Calculated properties

| crystal | symmetry | system | theory | result | lab value |
|---|---|---|---|---|---|
| ilmenite-type MgSnO3 | R-3 | (0001) surface, 18.6 Å film | HSE06@PBE | calculated electronic band gap 4.74 eV | MgSnO3 (phase not stated): optical gap = 3.38 eV (film, direct allowed, spray-deposited from 1:1 Mg:Sn solution, annealed at 500 C, Tauc plot) |
| PdSn | - | (010) surface slab, about 8 Å thick, with Au for the outermost Pd | DFT (PBE) | nearest-neighbor distance averaged over all atoms 2.742 Å; z_max − z_min of the atomic positions 6.643 Å; shortest interatomic distance between a substituted site and the remainder of the film 2.769 Å | - |